First-principles data

At the DFT (PBEsol) level, Pb$_2$SnS$_2$Se [Imm2, #44] (uniaxial [100] strain of +1%) shows an elastic strain energy of 0.437 meV/atom and a uniaxial stress (+ tensile, − compressive) of 0.612 GPa.

At the MACE-MPA-0 (machine-learned potential) level, Ba2ZrSnO6 [P4/mmm] (remark: without LO-TO splitting) shows a maximum zone-center phonon frequency (no LO-TO splitting) of 662 cm⁻¹.

At the DFT (PBE) level, a 2D form of Bi$_2$OSe$_2$ shows an ionization potential of 5.3 eV.

At the DFT (LDA) level, a 2D form of Hf$_2$ZrS$_2$Se$_4$ (remark: doubtful) shows a m$_e$* of 0.40 mₑ.

At the PET-OMat-S (machine-learned potential) level, TaGa [P4/mmm, #123] shows an average volume per atom of 17 A^3/atom.

At the DFT (PBEsol) level, Be$_2$Zn$_3$S$_4$Se [R3m, #160] (uniaxial [11$\bar{2}$0] strain of +0.8%) shows a m$_e$* of 0.22 mₑ.

At the DFT (PBE) level, a 2D form of aluminum chloride shows a frequency of the lowest Γ-point optical mode (negative values denote imaginary frequencies) of 105.9 cm⁻¹.

When unstrained ZrO2 (baddeleyite, P21/c) is measured, the size of the birefringence is 0.07 (greatest minus least index). When unstrained ZrO2 (phase not stated) is measured, the electronic permittivity is 4.8 (from refractive index squared) and the refractive index is 2.1 (at 633 nm). According to DFT (PBE), anatase-type ZrO2 [I41/amd] (-1.5% uniaxial strain along [001]) has a mean clamped-ion dielectric constant of 4.424, a n$_∞$ (orientational average) of 2.103 and an optical birefringence (extraordinary minus ordinary) of -0.048.

At the DFT (PBE) level, a 2D form of gallium(II) sulfide shows an average two-dimensional elastic modulus E$_{2D}$ of 78.10 N/m.

At the HSE06@PBE level, CdHg$_5$Te$_6$ [C2, #5] shows a calculated minimum direct energy gap of 0.896 eV.

According to PET-OMat-S (machine-learned potential), ordered Ta$_{0.375}$Nb$_{0.625}$N [P3m1, #156] (+3% (0001) biaxial strain, out-of-plane dimension fixed) has an elastic strain energy of 44.80 meV/atom and a half-trace of the in-plane stress tensor (compression negative) of 20.05 GPa.

According to PET-MAD-S 1.6 (machine-learned potential), In$_4$GaAlP$_6$ [Cm, #8] has a Debye temperature derived from elastic moduli of 334.2 K.

At the PET-OMAD-S (machine-learned potential) level, NbTi$_3$C$_2$Si$_2$ [Pmm2, #25] (remark: without LO-TO splitting) shows a maximum zone-center phonon frequency (no LO-TO splitting) of 721 cm⁻¹.

At the DFT (PBEsol) level, LaYTi$_2$O$_6$ [Fm$\bar{3}$m, #225] shows a N(E) within ~0.2 eV of E$_F$ of 0.386 states/eV per atom.

At the r²SCAN+rVV10 level, GaBSb$_2$ [P$\bar{6}$m2, #187] shows a heat of formation of 0.8 eV atom⁻¹.

At the PET-OMAD-S (machine-learned potential) level, Mg2ZnO3 [P-6m2] (-1% biaxial strain in the (0001) plane) shows an average volume per atom of 11 A^3/atom.